Simulation summary

## amorphous InGaZnO4, In atom (bonded to 5 O; 3.89 Å from the defect) at an O vacancy (charge +2; the missing O was bonded to 2 In and 1 Zn; nearest metals In at 1.9 Å, In at 2.3 Å, Zn at 2.4 Å, Ga at 3.4 Å and Ga at 3.5 Å)
LAK on r2SCAN geometries results
remark: such values missed their lab check, which had only other elements; a learned potential made the glass; includes a lasting rearrangement of the glass
C_Q (e²qQ/h) of ¹¹⁵In: 122 MHz

## amorphous In-Ga-Zn-O (In:Ga:Zn = 1:2:1), In atom (bonded to 5 O at 2.06 to 2.53 Å), defect-free quenched configuration #2
r2SCAN with semicore states results
remark: such values missed their lab check, which had only other elements; a learned potential made the glass
C_Q (e²qQ/h) of ¹¹⁵In: -231 MHz